1. Nb<sub>2</sub>La<sub>3</sub>N<sub>6</sub> (#139): r²SCAN, from the optical spectrum plasma energy of the free electrons 2.85 eV
2. AlTi<sub>3</sub>O (#63): r²SCAN, from the optical spectrum plasma energy of the free electrons 3.07 eV
3. InY<sub>4</sub>Te<sub>3</sub> (#65): r²SCAN+rVV10, from the optical spectrum plasma energy of the free electrons 3.41 eV
4. C14 Zn<sub>2</sub>Ti: r²SCAN, from the optical spectrum plasma energy of the free electrons 3.55 eV